DFT results

* Hf6CoPd2 (010) surface (space group Amm2), 20.6 Å thick film: HSEsol calculated band gap 0.0 eV
* BaO4 (100) surface (space group C2/c), 4.9 Å thick film: HSE12s calculated band gap 0.8 eV
* CoCu2Al3 (space group P3m1): LDA calculated band gap 0.0 eV
* Sr2GaSbP (100) surface (space group P21/m), 20.9 Å thick film: HSE06 calculated band gap 0.0 eV
* ordered Ga0.6Al0.4As (100) surface (space group I-4m2), 4.0 Å thick film: TM calculated band gap 1.8 eV; vs experiment: Ga0.6Al0.4As (alloy, F-43m): band gap = 1.92 eV (film, 296 K, band-edge photoluminescence peak energy, composition by AES)
* thallium gallium diselenide (space group I4/mcm): evGW0@r2SCAN calculated band gap 1.1 eV; vs experiment: TlGaSe2 (C2/c): band gap = 1.93 eV (indirect)
* TaAl (space group I41/amd), (110) surface, 11.1 Å film: HSE03 calculated band gap 0.0 eV; vs experiment: bulk TaAl (phase not stated): band gap = 0 eV (metallic, no gap)
* Ti2RuNiSb2 (110) surface (space group I-42d), 8.5 Å thick film: r²SCAN calculated band gap 0.2 eV